DFT results

* monocalcium gallate (CaGa2O4) (space group P21/m): GGA-PBEsol Debye temperature derived from elastic moduli 539.3 K
* Al5 Mo3 (space group Cmmm): r²SCAN Debye temperature derived from elastic moduli 494.3 K
* Al1 Mo2 (space group Cmcm): HSE Debye temperature derived from elastic moduli 449.9 K
* Hf5FeS6 (space group P-31m): PET-OMat-S (machine-learned potential) (remark: not the ground state) Debye temperature derived from elastic moduli 388.8 K
* Au4 Ca1 La1 (space group Imm2): GGA-PBEsol Debye temperature derived from elastic moduli 141.5 K
* AcScSO6 (space group P312): GGA-PBEsol Debye temperature derived from elastic moduli 448.4 K
* IrPt2Zn (space group P4/mmm): HSE Debye temperature derived from elastic moduli 322.5 K
* Cs1 K1 O6 Ta2 (space group Fm-3m): SevenNet-0 (machine-learned potential) Debye temperature derived from elastic moduli 539.9 K
* W2Cu (space group P-3m1): GGA-PBEsol Debye temperature derived from elastic moduli 303.2 K
* Rh3 Ru1 (space group Pmmm): GGA-PBEsol Debye temperature derived from elastic moduli 540.7 K [measured: Rh0.75Ru0.25 (alloy, Fm-3m): Debye temperature 396.9 K (calorimetric, from 1.4 to 4.2 K data, low-temperature specific heat)]
* Al4 As2 P1 Sb1 (space group P-4m2): GGA-PBEsol Debye temperature derived from elastic moduli 370.7 K
* Mo1 Pd5 (space group Cmmm): r²SCAN Debye temperature derived from elastic moduli 359.5 K
* Ge2 Pb1 Si5 (space group Cm): GGA-PBEsol Debye temperature derived from elastic moduli 373.9 K
* Al2CO (space group P-4m2): GGA-PBEsol Debye temperature derived from elastic moduli 812.8 K
* C2 Sc2 Ta1 (space group C2/c): GGA-PBEsol Debye temperature derived from elastic moduli 547.6 K
* Ac2 O4 Zn1 (space group I4/mmm): GGA-PBEsol Debye temperature derived from elastic moduli 360.3 K
* Al2 Cu1 Zr1 (space group P4/mmm): GGA-PBEsol Debye temperature derived from elastic moduli 494.2 K
* Ag2 Ti1 (space group P6/mmm): HSE Debye temperature derived from elastic moduli 278.0 K
* NiAs-type cobalt monoantimonide (space group P63/mmc): GGA-PBEsol Debye temperature derived from elastic moduli 376.3 K
* I3 K2 Rb1 (space group P-3m1): GGA-PBEsol Debye temperature derived from elastic moduli 122.9 K
* Be2 P3 Sb1 Si2 (space group C2): MACE-MPA-0 (machine-learned potential) Debye temperature derived from elastic moduli 472.3 K
* Si2 W1 Zr1 (space group P21/m): GGA-PBEsol Debye temperature derived from elastic moduli 450.9 K
* As1 Au2 In1 S4 (space group P1): r²SCAN Debye temperature derived from elastic moduli 135.3 K
* TiRhCuAl (space group F-43m): GGA-PBEsol Debye temperature derived from elastic moduli 385.3 K
* Ba3 O1 S2 (space group P-3m1): GGA-PBEsol Debye temperature derived from elastic moduli 238.9 K
* BeZn2STe2 (space group P63mc): GGA-PBEsol Debye temperature derived from elastic moduli 281.0 K
* Al4 As1 P1 Sb2 (space group I-42m): MACE-MPA-0 (machine-learned potential) Debye temperature derived from elastic moduli 325.3 K
* Cd4 S2 Se1 Te1 (space group Amm2): GGA-PBEsol Debye temperature derived from elastic moduli 188.5 K
* Sn3Ge2C (space group I-4m2): GGA-PBEsol Debye temperature derived from elastic moduli 272.6 K
* Cs1 H1 Sn1 (space group P21/m): vdW-DF-C09 Debye temperature derived from elastic moduli 125.4 K
* Ag1 Co1 Te4 (space group P2/m): BEEF-vdW Debye temperature derived from elastic moduli 169.0 K
* F1 I1 O1 Sn2 (space group Cmme): GGA-PBEsol Debye temperature derived from elastic moduli 209.3 K, orientationally averaged effective hole mass (harmonic average) 1.129 m_0